Relaxed structures from a DFT study of interstitial F in amorphous Ga-Zn oxide (Ga:Zn = 2:1)

They can include metastable forms and reference structures, such as a clean host or a free molecule. Learned potentials proposed many of the starting structures, and made any amorphous part.

A periodic cell (FGa48O96Zn24, charge -1), relaxed in r2SCAN:
169
Lattice="12.7984 0 0 0 12.7984 0 0 0 12.7984" pbc="T T T"
O 0.586 0.589 0.053
Ga 8.281 3.216 0.062
Ga 12.598 4.745 0.136
O 7.686 9.268 0.116
F 12.224 10.764 0.149
O 10.424 1.456 0.392
O 6.628 4.164 0.445
O 5.235 11.086 0.69
Ga 9.734 12.542 0.753
O 9.034 6.57 0.927
Zn 12.452 7.914 0.891
Ga 3.491 1.445 0.952
O 9.733 4.027 1.008
Ga 4.584 7.478 1.006
O 5.365 1.407 1.128
O 12.39 3.182 1.214
Zn 3.048 4.588 1.21
Zn 7.225 5.877 1.226
O 7.86 12.592 1.186
Zn 9.011 8.517 1.407
Ga 6.482 9.939 1.376
O 12.092 6.012 1.556
O 2.505 2.803 1.71
Ga 10.713 2.661 1.777
Ga 6.033 2.996 1.827
O 10.892 8.89 1.751
O 2.792 12.763 1.757
Zn 0.899 12.533 1.862
O 3.887 6.133 2.032
O 7.778 2.549 2.095
Zn 10.279 5.562 2.148
O 5.637 8.481 2.188
Zn 4.045 11.49 2.233
O 1.033 7.88 2.319
O 10.643 12.111 2.28
Ga 11.498 10.532 2.469
Ga 0.91 2.788 2.606
O 0.525 10.77 2.637
O 7.564 10.481 2.788
O 0.186 1.168 2.901
Ga 7.185 12.291 2.908
O 4.827 3.732 2.981
O 6.731 5.787 3.045
O 3.433 9.801 2.975
Ga 0.473 6.287 3.155
Ga 1.64 9.396 3.151
O 0.584 4.403 3.429
O 5.403 12.275 3.428
O 10.31 2.249 3.486
O 8.644 8.057 3.504
Ga 4.944 5.676 3.553
Zn 10.584 8.171 3.688
Ga 8.483 2.306 3.774
Ga 4.783 8.935 3.891
Zn 11.517 0.778 4.045
O 9.625 5.359 3.961
O 8.083 0.496 4.097
Ga 8.052 6.357 4.159
O 11.006 9.944 4.22
O 11.863 6.928 4.268
Zn 7.718 9.486 4.536
O 4.595 7.271 4.589
Ga 4.1 3.188 4.654
O 1.607 6.248 4.721
O 2.289 2.953 4.768
O 1.725 9.236 4.985
O 2.754 12.444 5.038
Ga 4.571 12.751 4.989
O 7.752 3.308 5.07
O 5.855 9.832 5.063
O 5.12 1.762 5.202
Ga 10.969 5.648 5.233
Ga 1.202 4.473 5.306
O 4.513 4.884 5.257
O 12.708 1.336 5.595
Zn 1.809 1.224 5.705
O 10.584 12.321 5.652
Zn 8.593 12.436 5.713
O 7.392 6.731 5.763
O 12.133 4.434 5.897
Ga 1.474 7.68 5.864
Ga 11.186 10.549 5.902
Zn 1.946 10.938 5.918
Ga 6.766 2.344 6.211
Ga 4.333 6.452 6.274
O 8.011 10.631 6.304
O 0.047 10.731 6.607
O 10.191 6.605 6.651
O 5.11 12.254 6.673
Ga 11.636 0.564 6.804
Ga 6.069 10.677 6.818
O 7.766 0.922 6.907
O 2.877 7.275 7.013
O 1.872 4.673 7.098
Ga 8.396 6.401 7.2
O 0.211 7.545 7.22
O 10.358 9.546 7.234
O 2.781 1.713 7.408
O 10.503 1.868 7.401
Zn 11.496 3.483 7.387
Ga 11.262 7.919 7.516
O 5.739 2.925 7.584
Zn 4.649 1.231 7.663
O 5.057 9.303 7.718
O 5.429 6.34 7.767
O 2.29 10.758 7.907
Ga 2.102 3.222 8.148
O 12.686 -0.001 8.17
Ga 9.032 1.133 8.227
Ga 8.721 10.683 8.171
O 8.074 4.974 8.276
Zn 1.642 6.385 8.256
O 7.949 7.871 8.314
Ga 0.533 11.063 8.379
Zn 6.066 4.616 8.453
Ga 6.057 7.923 8.485
O 6.88 11.164 8.534
O 9.682 12.231 8.625
O 0.265 2.913 8.695
Ga 3.559 9.807 8.807
O 10.786 4.368 9.034
O 10.963 7.617 9.305
O 8.424 2.323 9.422
Ga 0.21 1.214 9.483
Ga 9.033 4.048 9.543
O 5.252 0.918 9.572
Ga 9.251 8.131 9.686
O 2.755 8.399 9.652
O 2.812 3.412 9.848
Ga 5.791 11.923 9.822
O 0.8 5.654 9.854
O 8.98 9.909 9.879
Ga 12.349 4.259 9.964
O 12.497 10.717 9.992
O 1.803 0.614 10.078
Zn 6.633 2.24 10.22
O 4.342 10.848 10.157
Zn 3.544 1.674 10.326
O 6.118 4.111 10.314
O 5.716 8.073 10.274
Zn 10.793 11.931 10.337
O 11.594 0.93 10.593
Zn 12.395 7.097 10.573
Ga 3.933 7.696 10.816
O 3.913 5.895 10.894
O 8.726 7.173 11.118
Ga 2.597 4.635 11.229
O 8.865 4.338 11.377
O 6.737 11.993 11.392
O 12.592 3.337 11.513
Zn 8.211 10.72 11.514
Ga 0.442 10.072 11.575
O 11.446 5.738 11.729
Zn 6.994 7.829 11.678
Ga 5.375 4.845 11.798
Ga 1.905 12.719 11.779
O 0.159 8.321 11.898
O 2.043 10.901 11.935
O 3.53 0.777 12.038
O 7.442 1.832 11.998
O 9.795 11.648 11.985
Ga 9.646 5.865 12.059
Zn 3.98 10.467 12.074
Ga 12.053 1.681 12.235
O 3.952 3.82 12.419
O 3.859 8.507 12.493
O 1.583 5.158 12.697
O 5.901 6.571 12.736
Ga 6.569 0.413 12.792

A periodic cell (FGa48O96Zn24, charge -1), relaxed in HSE06:
169
Lattice="12.7984 0 0 0 12.7984 0 0 0 12.7984" pbc="T T T"
Ga 8.278 3.24 0.042
O 0.583 0.597 0.071
Ga 12.588 4.74 0.13
O 7.68 9.268 0.122
F 12.213 10.764 0.112
O 10.427 1.44 0.389
O 6.632 4.167 0.445
O 5.215 11.051 0.699
Ga 9.732 12.529 0.739
O 9.032 6.565 0.915
Zn 12.464 7.908 0.893
Ga 3.494 1.434 0.965
O 9.724 4.014 1.002
Ga 4.585 7.471 1.005
O 5.37 1.416 1.113
O 12.373 3.182 1.217
Zn 3.047 4.586 1.21
Zn 7.223 5.877 1.23
O 7.858 12.592 1.185
Zn 9.021 8.512 1.397
Ga 6.474 9.929 1.378
O 12.099 6.002 1.553
O 2.515 2.798 1.715
Ga 10.695 2.647 1.763
Ga 6.036 2.998 1.823
O 10.898 8.885 1.75
O 2.797 12.758 1.765
Zn 0.903 12.537 1.886
O 3.895 6.13 2.032
O 7.771 2.547 2.097
Zn 10.28 5.555 2.131
O 5.625 8.476 2.19
Zn 4.048 11.482 2.241
O 10.634 12.084 2.247
O 1.04 7.87 2.327
Ga 11.499 10.528 2.467
Ga 0.906 2.795 2.575
O 0.527 10.752 2.613
O 7.543 10.48 2.789
O 0.209 1.18 2.929
Ga 7.181 12.288 2.903
O 4.84 3.733 2.983
O 6.732 5.801 3.048
O 3.429 9.799 2.999
Ga 0.47 6.282 3.157
Ga 1.638 9.39 3.154
O 0.62 4.403 3.414
O 5.404 12.287 3.428
O 10.302 2.249 3.474
O 8.65 8.06 3.506
Ga 4.948 5.68 3.552
Zn 10.59 8.186 3.692
Ga 8.477 2.291 3.767
O 9.627 5.368 3.949
Ga 4.783 8.931 3.894
O 8.082 0.484 4.091
Zn 11.553 0.866 4.102
Ga 8.06 6.361 4.152
O 11.029 9.951 4.219
O 11.853 6.916 4.253
Zn 7.706 9.482 4.535
O 4.592 7.271 4.59
Ga 4.11 3.196 4.652
O 1.59 6.244 4.728
O 2.308 2.962 4.793
O 1.709 9.235 4.987
Ga 4.573 12.763 4.986
O 7.763 3.292 5.066
O 5.852 9.824 5.071
O 2.763 12.451 5.053
O 5.122 1.77 5.203
Ga 10.967 5.642 5.223
Ga 1.201 4.467 5.3
O 4.515 4.891 5.25
O 12.719 1.346 5.649
Zn 1.827 1.236 5.717
O 10.596 12.317 5.67
Zn 8.609 12.44 5.711
O 7.411 6.73 5.756
O 12.126 4.418 5.872
Ga 1.478 7.678 5.862
Ga 11.202 10.546 5.902
Zn 1.954 10.934 5.924
Ga 6.775 2.34 6.207
Ga 4.332 6.453 6.271
O 8.002 10.642 6.327
O 10.196 6.587 6.649
O 0.055 10.757 6.611
O 5.12 12.264 6.661
Ga 11.639 0.542 6.831
Ga 6.064 10.687 6.821
O 7.784 0.93 6.901
O 2.871 7.254 7.008
O 1.848 4.653 7.101
Ga 8.402 6.399 7.195
O 0.205 7.538 7.203
O 10.374 9.526 7.204
O 2.786 1.716 7.435
O 10.513 1.857 7.407
Zn 11.509 3.473 7.38
Ga 11.26 7.909 7.504
O 5.755 2.923 7.578
Zn 4.658 1.238 7.664
O 5.069 9.315 7.731
O 5.434 6.346 7.754
O 2.296 10.756 7.913
Ga 9.037 1.141 8.225
Ga 2.095 3.219 8.162
Zn 1.599 6.353 8.222
Ga 8.683 10.721 8.184
O 12.681 12.785 8.196
O 8.083 4.976 8.271
O 7.945 7.856 8.312
Zn 6.078 4.619 8.446
Ga 0.544 11.058 8.382
Ga 6.057 7.921 8.481
O 6.858 11.202 8.542
O 9.674 12.239 8.628
O 0.265 2.902 8.709
Ga 3.57 9.82 8.818
O 10.791 4.356 9.029
O 10.954 7.626 9.293
O 8.428 2.331 9.416
Ga 0.211 1.208 9.493
Ga 9.041 4.051 9.534
O 5.243 0.931 9.582
Ga 9.247 8.143 9.666
O 2.772 8.423 9.663
O 0.768 5.654 9.84
Ga 5.779 11.943 9.841
O 2.796 3.411 9.861
O 8.945 9.912 9.861
Ga 12.348 4.25 9.964
O 12.506 10.695 9.983
O 1.792 0.608 10.101
Zn 6.636 2.255 10.21
O 4.345 10.857 10.166
Zn 3.524 1.662 10.329
O 6.115 4.122 10.313
O 5.716 8.064 10.268
Zn 10.802 11.923 10.335
O 11.604 0.916 10.603
Zn 12.381 7.098 10.571
Ga 3.937 7.692 10.812
O 3.911 5.896 10.894
O 8.736 7.2 11.112
Ga 2.615 4.628 11.241
O 8.864 4.36 11.363
O 6.723 12.008 11.408
O 12.556 3.335 11.518
Zn 8.195 10.723 11.514
Ga 0.447 10.061 11.566
O 11.437 5.744 11.738
Zn 6.994 7.828 11.674
Ga 5.379 4.856 11.794
Ga 1.895 12.72 11.8
O 0.164 8.316 11.897
O 2.034 10.905 11.938
O 7.454 1.849 11.991
Ga 9.642 5.886 12.042
O 9.778 11.65 11.967
O 3.507 0.79 12.051
Zn 3.964 10.45 12.078
Ga 12.048 1.672 12.237
O 3.966 3.838 12.424
O 3.86 8.487 12.491
O 1.576 5.128 12.689
O 5.904 6.569 12.734
Ga 6.592 0.44 12.792
